- brookite TiO2 (Pbca), +2.25% shear strain between [010] and [001]: DFT (PBEsol) electron band mass 1.53 m_e [measured: unstrained TiO2 (anatase, I41/amd): electron mass = 1 m_e (approximate)]
- hexagonal Co7Rh (P-6m2): DFT (PBEsol) average DOS within approximately ±0.2 eV of the Fermi level 0.947 states/eV per atom, degree of spin polarisation around E_F -41.43 %, G_H 118.8 GPa, VRH-averaged elastic modulus E 306.6 GPa, stiffness matrix element C11 405.6 GPa, stiffness matrix element C12 181.3 GPa
- tetragonal RuPdEuGe2 (I-4m2): DFT (PBEsol) magnetic moment per atom 1.38 Bohr magnetons per atom
- In2Ga2SeTe3 (R3m), -3.6% biaxial strain in the (0001) plane: SevenNet-l3i5 (machine-learned potential) strain energy per atom 14.62 meV per atom, direction-averaged in-plane stress σ_ip (positive for tension) -2.396 GPa
- tetragonal CuRh2Zr (I4/mmm): MS0 average DOS within approximately ±0.2 eV of the Fermi level 0.859 states/eV per atom, mean carrier speed at the Fermi energy 3.182 10⁵ m/s
- monoclinic InKCs2Cl4 (Cm): r2SCAN meta-GGA mean first-shell distance at the Cl site 3.175 angstrom
- wurtz-stannite ZnCu2SiS4: TASK calculated E_g^dir 2.542 eV [measured: smallest direct gap = 3.39 eV (wurtz-stannite, single crystal, E perpendicular to c, extrapolated to 0 K, piezoreflectance)]
- scheelite WSrO4 (I41/a), +1.5% uniaxial strain along [110]: mBJ electron band mass 3.92 m_e
- CaRuCuSi2 (C2): AM05 (remark: doubtful: it includes the strain energy of another functional's geometry) formation enthalpy -0.56 eV per atom
- Hf2CrMoN2 (Amm2): r2SCAN+SOC average DOS within approximately ±0.2 eV of the Fermi level 0.568 states/eV per atom, largest atomic spin magnetic moment 2.627 μB, maximum absolute site-resolved orbital moment m_orb 0.015 μB
- triclinic C8H6N2O2S4 (P-1), at 4 GPa: HSE06+D3 calculated energy gap 1.46 eV
- orthorhombic ordered LaPtSi0.5Ge1.5 (Amm2), -1.5% uniaxial strain along [001]: r2SCAN meta-GGA cell length a 4.409 angstrom, lattice constant b 4.450 angstrom, cell length c 16.91 angstrom, mass density 9.152 g/cm3, mean NN distance 2.653 angstrom, shortest Pt nearest-neighbour distance 2.366 angstrom
- tetragonal Bi2Ba5OS (P4/mmm): DFT (PBEsol) cell volume per atom 36.0 Å^3/atom
- tetragonal ordered AlAs0.8P0.2 (I-4): PBEsol+D3(BJ) calculated E_g^dir 1.859 eV
- tetragonal Cu3Cr (I4/mmm): mBEEF (remark: not the ground state) magnetic moment per atom 1.02 Bohr magnetons per atom
- trigonal SnLaSbO6 (P-31c): TM (remark: doubtful) m_h* (harmonic average over directions) 2.832 m_e
- hexagonal Fe6PtCo (P-6m2): DFT (PBEsol) (remark: not the ground state) magnetic moment per atom 2.20 Bohr magnetons per atom
- Sr2Zn4Ga3Sn (P-4m2), at 4 GPa: DFT-LDA calculated energy gap 0.00 eV
- TaWCSi (R3m): DFT-LDA average DOS within approximately ±0.2 eV of the Fermi level 0.732 states/eV per atom, mean carrier speed at the Fermi energy 4.148 10⁵ m/s
- monoclinic PbSrBa2Te4 (P2/m): DFT-LDA (remark: doubtful) electron band mass 0.24 m_e
- monoclinic SbSe2 (C2/m), +3% biaxial strain in the (001) plane: HSE06+D3 maximum first-shell bond length around antimony 2.901 angstrom, lattice strain perpendicular to the (001) planes -1.489 %
- monoclinic Ge5Se2I6 (C2/m): rev-vdW-DF2 formation enthalpy -0.48 eV per atom
- tetragonal NiAg2GeSe4 (I-4), spins ferromagnetic: HSE06 hybrid DFT (remark: doubtful) cell volume per atom 24.7 Å^3/atom
- In5Ga2ScN8 (P3m1): DFT (PBEsol) m_h* (harmonic average over directions) 0.275 m_e
- monoclinic Nb3ScYC4 (Cm), +2.4% biaxial strain in the (001) plane: PET-OMAD-S (machine-learned potential) cell volume per atom 13.7 Å^3/atom
- monoclinic ordered IrSnSe0.5S0.5 (Pc), -1.2% biaxial strain in the (010) plane: HSE06 hybrid DFT electron band mass 2.43 m_e
- Ga4Al4TeSe7 (P3m1), -1.5% biaxial strain in the (0001) plane: PET-MAD-S 1.6+D3(BJ) (machine-learned potential) cell volume per atom 24.7 Å^3/atom
- triclinic C50H56F4N4O2 (P-1): rVV10 calculated E_g^dir 0.409 eV
- orthorhombic CO2 (Pnma): HSE06+D3(BJ) electron band mass 0.75 m_e
- orthorhombic ZrTe5 (Cmcm): SCAN+rVV10 cell volume per atom 33.6 Å^3/atom
- trigonal NiFeTe (P-3m1): HSE06+D3(BJ) magnetic moment per atom 1.18 Bohr magnetons per atom
- orthorhombic Bi2Hf3Sb (Cmcm): MACE-MPA-0 (machine-learned potential) bulk modulus B_0 83 GPa